Computed values

H-passivated Si0.5Ge0.5(100)-2×1 surface with one H atom per dimer atom, band of the antisymmetric Hf-N stretch of N bonded to two C and Hf (mixed with the rock of CH3 bonded to C; one mode per cell) at the reacting site after the step Si-H* + Hf(NEtMe)4 → Si-Hf(NEtMe)3* + HNEtMe, 1.2 nm² supercell
functional: rev-vdW-DF2
remark: not checked against measurements; one random arrangement of the alloy; the product may have lower forms
infrared intensity per cell for polarization perpendicular to the surface: 0.0 km/mol

Si(100)-(2×1) with coadsorbed OH and H (one pair per dimer, all OH along one edge of the dimer row), band of the Si-O stretch of O bonded to Mo and Si (mixed with the symmetric Mo-O stretch of O bonded to Mo and Si; the higher in wavenumber of 2 such; one mode per cell) at the reacting site after the step O-H* + O-MoO2Cl* → (O)2MoO2* + HCl (earlier: MoO2Cl2 binds at O-H and loses Cl as HCl), 1.2 nm² supercell
functional: rev-vdW-DF2
remark: not checked against measurements; the product may have lower forms
infrared intensity per cell for polarization perpendicular to the surface: 89 km/mol

SiO2(101) (α-cristobalite, 4.9 single silanols/nm²), band of the C-C stretch of CH bonded to two C and Mg (mixed with the bend of CH bonded to two C and Mg; the higher in wavenumber of 2 such; 2 modes per cell) at the reacting site after the step O-SiMe3* + MgCp2 → O-Mg(C5H5)* + Si(C5H5)Me3 (earlier: SiMe3(NMe2) binds at O-H and loses NMe2 as HNMe2), 1.6 nm² supercell
functional: r²SCAN+rVV10
remark: not checked against measurements; the product may have lower forms
infrared intensity per cell for polarization perpendicular to the surface: 0.1 km/mol

(10-10) face of beta-Si3N4 carrying 4.5 NH2 sites and 4.5 NH sites per nm², band of the rock of CH3 bonded to Si (mixed with the antisymmetric Si-C stretch of CH3 bonded to Si; the 2nd highest in wavenumber of 3 such; 2 modes per cell) at the reacting site after the step N-H* + SiMe3(NMe2) → N-SiMe3* + HNMe2, 1.3 nm² supercell
functional: r²SCAN+rVV10
remark: not checked against measurements; the product may have lower forms
infrared intensity per cell for polarization perpendicular to the surface: 6.7 km/mol